DFT results

Crystal; Case; Theory; Remark; Isotropic ¹¹⁹Sn hyperfine coupling constant A_iso [MHz]; ¹¹⁹Sn dipolar hyperfine coupling T (A∥ = a_iso + 2T) [MHz]
tetragonal rutile SnO2; Fe incorporated on the Sn sublattice, charge +1, spin 3/2, about D2h symmetry, nucleus: Sn with 6 O at 2.04 to 2.12 Å, 3.17 Å from the atom with the most spin, mean of 2 alike; HSE06; "the ground state is unsure; the isotropic part lacks core polarization"; -84.1; -3.90